Simulation summary

r²SCAN predicts that HfMnGe (space group P6̄2m, #189) has a specific surface energy of the easiest face in its most favourable termination of 1.72 J/m^2 and a WF of the most easily formed facet in its most stable termination of 4.38 eV.
r²SCAN+U gives Sr₁₆IrV₇O₃₂ (space group P4/mmm, #123) a bulk modulus of 141 GPa.
r²SCAN+rVV10 predicts that Ga₄SnSb₂Se (space group I4̄2m, #121) has a bulk modulus of 53 GPa.
r²SCAN gives Sr7HfN6 (space group Pbcn) a modulus of rigidity (G) of 30 GPa and a Young's modulus E of 76 GPa.
r²SCAN gives Feᵢ in ordered Hf₀.₅Ti₀.₅N (space group R3̄m, #166) a single-atom iron binding energy in the host of -5.44 eV, a volume change on inserting one Fe atom of 16.6 Å3 and a M_tot(host cell + one Fe atom) − M_tot(host cell) of 0.00 μB.
r²SCAN+D4 predicts that La₂ZnO₄ (space group Pnma, #62) has a bulk modulus of 92 GPa.
r²SCAN gives a (011̄2)-oriented surface of Hf₂ZrFe₉ (space group R3̄m, #166) a surface energy σ of 2.50 J/m^2.
r²SCAN+rVV10 predicts that the (11-1) surface of Li2In2SiSe6 (space group Cc) (remark: may be polar) has a surface energy σ of 0.46 J/m^2.
the study of doping limits (r²SCAN, against HSE06's band edges) gives CBTSe (BaCu₂SnSe₄) (space group Ama2, #40) an EC − EF at the n-type doping limit of 0.448 eV and a p-type doping limit relative to the valence band maximum of 0.19 eV.
DD-r²SCANH with spin-orbit coupling predicts that Cd3ZnTe4 (space group P-43m) has a smallest vertical gap relative to the band gap Eg, both from DD-r2SCANH of 0.00 eV.
r²SCAN gives Sr₇Mn₄O₁₃ (space group P2₁/c, #14) a net magnetization of 0.00 μB per atom.
r²SCAN predicts that ZnInAsSe (space group R3m, #160) has an electron–phonon contribution to dE_g/dT near 300 K (r2SCAN phonons, no thermal expansion) of -0.302 meV/K.
the study of adsorption in HSE06 (starting from r²SCAN's structures) gives a (112̄1)-oriented surface of CrSi2-type tantalum digermanide a HSE06 ΔE_ads(H) of -0.358 eV.
r²SCAN+D4 predicts that germanium telluride (GeTe) (space group Cmcm, #63) has a theoretical density of 5.33 g/cm3, an E_hull (compound itself excluded from the hull) of 48 meV per atom and a total DOS at the Fermi energy of 0.18 per eV per atom. In experiments on GeTe (R3m), the density is 6.14 g/cm³.
the study of a defect (r²SCAN, against HSE06's band edges, with one trapped carrier's self-interaction removed) gives Alᵢ in Mg₂Ti₃O₈ (space group P6₃mc, #186) a defect formation energy at mid-gap under the most favorable growth conditions of -3.83 eV and a formation energy of the interstitial with the Fermi level at midgap, referenced to the pure element of -6.35 eV.
r²SCAN gives TcPdAl₂ (space group P4/mmm, #123) an atomic volume of 13.9 Å^3/atom.
r²SCAN predicts that Mn₂Fe₃Al₄ (space group P1, #1) has a modulus of rigidity (G) of 58 GPa and a Young's modulus E of 150 GPa.
r²SCAN predicts that Ca2ZnN (space group Cmcm) has a theoretical density of 3.26 g/cm3, an E_hull (compound itself excluded from the hull) of 61 meV per atom, a cohesive energy of 3.27 eV atom⁻¹ and a total DOS at the Fermi energy of 0.34 per eV per atom.
r²SCAN predicts that the (100) surface of Sr2Pd2Sb (space group C2/c) has a vacuum work function of 2.37 eV.
r²SCAN gives a (101̄)-oriented surface of Fe₂VSe₃ (space group P2₁/m, #11) a r²SCAN adsorption energy of H of 0.91 eV, a r²SCAN adsorption energy of Cl of 0.38 eV and an E_ads(H) − E_ads(Cl) (r2SCAN) of 0.53 eV.
r²SCAN predicts that Fe₇Pd₆ (space group Pbam, #55) has a net magnetization of 1.71 μB per atom.
r²SCAN gives a (221)-oriented surface of L12-ordered AgAu₃ a vacuum work function of 4.83 eV.
r²SCAN+rVV10 predicts that a (0001)-oriented surface of Mg₂Ga₂S₅ (space group P3̄m1, #164) has an ionization potential (IP) of 5.77 eV.
r²SCAN gives Ni₃GeS (space group Pmc2₁, #26) a bulk modulus of 138 GPa.
r²SCAN+rVV10 predicts that a (110)-oriented surface of ordered Mg₀.₂₅Hg₀.₇₅S (space group P4̄3m, #215) has an E_vac − E_VBM (semilocal DFT) of 6.12 eV and a depth of the conduction band minimum below the vacuum level in semilocal DFT of 5.35 eV.
r²SCAN+rVV10 predicts that a (201)-oriented surface of Ba₃PdAs₂ (space group Pnma, #62) (remark: may be polar) has a surface energy σ of 0.70 J/m^2.
GGA-PBEsol predicts that a (110)-oriented surface of L12 ScPt₃ (space group Pm3̄m, #221) has a surface energy σ of 2.35 J/m^2.
RPBE predicts that a (101̄)-oriented surface of Tm₂GaGe (space group P2₁/m, #11) (remark: on (10−1), C next to Ga and Tm, O to Tm, at a higher saddle than the lowest, with the bond at 1.76 Å) has a DFT-RPBE transition state energy for dissociative chemisorption of CO₂ of -0.79 eV.
r²SCAN predicts that Mg3Ni2Si2 (space group Pbcm) has a modulus of rigidity (G) of 52 GPa and a Young's modulus E of 131 GPa.
G0W0 with spin-orbit coupling predicts that Ca2CdSe3 (space group Cc) has a calculated band gap of 3.75 eV.
QSGW with the vertex predicts that KAlTe2 (space group I4/mcm) has a QP energy gap at the vertex-corrected QSGW level of 3.12 eV and a smallest direct gap in vertex-corrected quasiparticle self-consistent GW of 3.22 eV.
r²SCAN+rVV10 gives the (103) surface of CeMgGa3 (space group I-4m2) a surface energy σ of 1.06 J/m^2.